Simulation summary

PBE run on Hf3ZrO8 [Amm2] finished: calculated bandgap = 4.37 eV
HSE06 run on Cd2STe [P3m1], +1% uniaxial strain along [11-20] finished: calculated bandgap = 0.81 eV
PBEsol run on tetragonal GaAlSb₂ [P4̄m2] finished: calculated bandgap = 0.59 eV
r2SCAN run on GeSiCSn [P3m1], +3.6% uniaxial strain along [0001], other dimensions held finished: calculated bandgap = 0.00 eV